DFT results

single Nb adatom at a type-A step edge (square microfacet) of Al(111); transition-state theory on RPBE with r2SCAN+rVV10's prefactor (remark: the same calculation in r2SCAN+rVV10 missed its lab check on barriers; the adatom is metastable, as it's lower once it enters or rearranges the surface; functionals disagree on its spin); per-path rate constant for adatom hopping on the terrace at 25 °C 2e+10 s⁻¹; per-path rate constant for adatom hopping on the terrace at 100 °C 5.3e+10 s⁻¹
a single Ru adatom at a B step (with a triangular microfacet) of Au(111); transition-state theory on PBEsol with r2SCAN+rVV10's prefactor (remark: the same calculation in r2SCAN+rVV10 missed its lab check on barriers; the adatom is metastable, as it's lower once it enters or rearranges the surface); per-path rate constant for adatom hopping on the terrace at 25 °C 2.6e+10 s⁻¹; per-path rate constant for adatom hopping on the terrace at 100 °C 6.4e+10 s⁻¹